First-principles data

We ran LAK on O_i in an m-HfO<sub>2</sub>(001) stack with TiN(111) electrodes on both sides (at interface 2, 1.3 Å away from the last atomic plane of the electrode, 6.3×10¹³ cm⁻²) (remark: one site in one model; only its sign was checked against measurements) and found that its electron Schottky barrier shift (positive if the effective work function rises) is -0.02 eV.
When an oxygen vacancy in an O-excess (6.2 nm⁻²) stack of amorphous Al<sub>2</sub>O<sub>3</sub> between Mo(110) electrodes (1.2 angstrom from the electrode's outer atomic plane at interface no. 1, bonding partners 1 Al and 3 Mo, 8.9×10¹³ per square centimetre) is calculated with GGA-PBEsol (remark: one site in one model; only its sign was checked against measurements), the electron Schottky barrier shift (positive if the effective work function rises) is -0.01 eV.
We ran r²SCAN on TiN(001)/a-ZrO<sub>2</sub>/TiN(001) stack with an interstitial O (at interface 1, 1.9 Å away from the last atomic plane of the electrode, 8.6×10¹³ cm⁻²) (remark: one site in one model; includes another atom's leaving its site; includes a wider rearrangement of the stack; the oxide holds a little charge at the Fermi level; only its sign was checked against measurements) and found that its electron Schottky barrier shift (positive if the effective work function rises) is 0.10 eV.
When TaN(001)/a-Al<sub>2</sub>O<sub>3</sub>/TaN(001) stack with an interstitial O (at interface 2, 1.8 Å away from the last atomic plane of the electrode, 8.0×10¹³ cm⁻²) is calculated with GGA-PBEsol (remark: one site in one model; another form of the defect shifts it differently; only its sign was checked against measurements), the electron Schottky barrier shift (positive if the effective work function rises) is 0.04 eV.
We ran GGA-PBEsol on H_i in a supercell of a-Al<sub>2</sub>O<sub>3</sub> between TiN(001) electrode slabs with an added 5.2 O per nm² (at interface 1, 2.5 Å away from the last atomic plane of the electrode, 8.6×10¹³ cm⁻²) (remark: one site in one model; only its sign was checked against measurements) and found that its electron Schottky barrier shift (positive if the effective work function rises) is -0.32 eV.
When interstitial F in a stack of orthorhombic Hf0.5Zr0.5O2 between TiN(111) electrodes (at interface 1, 1.1 Å away from the last atomic plane of the electrode, 6.3×10¹³ cm⁻²) is calculated with r²SCAN (remark: one site in one model; the oxide holds a little charge at the Fermi level; only its sign was checked against measurements), the electron Schottky barrier shift (positive if the effective work function rises) is -0.01 eV.
When C on O's site in a stack of amorphous HfO2 between W(110) electrodes with 6.2 more O per nm² (1.0 Å from the electrode's outer plane at interface 1, at a site bonded to 1 Hf + 2 W, 8.8×10¹³ per cm²) is calculated with HSE (remark: one site in one model; another form of the defect shifts it differently; only its sign was checked against measurements), the electron Schottky barrier shift (positive if the effective work function rises) is -0.03 eV.
When V_N in a TiN(001)/a-Ta<sub>2</sub>O<sub>5</sub>/TiN(001) stack (interface 1, electrode-side interfacial plane, coordination 1 Ta + 5 Ti, 8.6×10^13 cm^-2) is calculated with GGA-PBEsol (remark: one site in one model; the oxide holds a little charge at the Fermi level; only its sign was checked against measurements), the electron Schottky barrier shift (positive if the effective work function rises) is -0.01 eV.
We ran HSE on H on O's site in a stack of monoclinic HfO2(010) between Mo(110) electrodes with 5.6 more O per nm² (1.8 Å from the electrode's outer plane at interface 1, at a site bonded to 2 Hf + 1 Mo, 9.4×10¹³ per cm²) (remark: one site in one model; only its sign was checked against measurements) and found that its electron Schottky barrier shift (positive if the effective work function rises) is -0.10 eV.
When O interstitial in a Pt(111)/monoclinic HfO<sub>2</sub>(010)/Pt(111) stack (at interface 1, 1.9 Å away from the last atomic plane of the electrode, 9.4×10¹³ cm⁻²) is calculated with GGA-PBEsol (remark: one site in one model; only its sign was checked against measurements), the electron Schottky barrier shift (positive if the effective work function rises) is 0.20 eV.
We ran r²SCAN on F_i in the Ru(0001)-electrode/amorphous SiO<sub>2</sub>/Ru(0001)-electrode stack with 1.1 nm⁻² of excess O (located in the electrode at a distance of 3.5 Å from interface #2, areal concentration 10.5×10¹³ cm⁻²) (remark: one site in one model; only its sign was checked against measurements) and found that its electron Schottky barrier shift (positive if the effective work function rises) is -0.03 eV.
We ran r²SCAN on interstitial O in a stack of amorphous HfO2 between TaN(001) electrodes (1.9 Å from the electrode's outer plane at interface 2, 8.0×10¹³ per cm²) (remark: one site in one model; includes a wider rearrangement of the stack; only its sign was checked against measurements) and found that its electron Schottky barrier shift (positive if the effective work function rises) is -0.12 eV.
We ran r²SCAN on interstitial F in a stack of amorphous SiO2 between Mo(110) electrodes with 1.8 more O per nm² (1.7 Å from the electrode's outer plane at interface 1, 8.9×10¹³ per cm²) (remark: one site in one model; includes a wider rearrangement of the stack; only its sign was checked against measurements) and found that its electron Schottky barrier shift (positive if the effective work function rises) is 0.02 eV.
We ran HSE on an O vacancy in a stack of amorphous HfO2 between Ru(0001) electrodes (3.3 Å from the electrode's outer plane at interface 1, in the amorphous HfO2, at a site bonded to 3 Hf, 10.5×10¹³ per cm²) (remark: one site in one model; run without spin; only its sign was checked against measurements) and found that its electron Schottky barrier shift (positive if the effective work function rises) is -0.44 eV.
We ran GGA-PBEsol on F_i in the W(110)-electrode/amorphous SiO<sub>2</sub>/W(110)-electrode stack with 1.8 nm⁻² of excess O (at interface 1, 1.6 Å away from the last atomic plane of the electrode, 8.8×10¹³ cm⁻²) (remark: one site in one model; only its sign was checked against measurements) and found that its electron Schottky barrier shift (positive if the effective work function rises) is 0.05 eV.
When La substituting for Al in amorphous Al<sub>2</sub>O<sub>3</sub> sandwiched between Ru(0001) electrodes (2.8 angstrom from the electrode's outer atomic plane at interface no. 1, bonding partners 3 O and 2 Ru, 10.5×10¹³ per square centimetre) is calculated with LAK (remark: one site in one model; the defect moves or rebonds away from this site; includes another atom's leaving its site; another form of the defect shifts it differently; only its sign was checked against measurements), the electron Schottky barrier shift (positive if the effective work function rises) is -0.02 eV.